clean (-111)-oriented monoclinic HfO2 surface, surface Hf atom (bonded to 6 O, and to O of the adsorbate; 1.4 Å below the adsorbate-free surface's top heavy atom) beside adsorbed atomic O, θ = 0.76 nm⁻² by PBEsol ΔSCF on r²SCAN+rVV10 geometries (remark: its lab check passed, but had no case like this; its calibration, in a metal, may not carry over; less sure for a transition metal in a compound) -> Hf 4f7/2 binding energy (referenced to the vacuum level of the adsorbate-free surface, calibrated to one measured line) 21.51 eV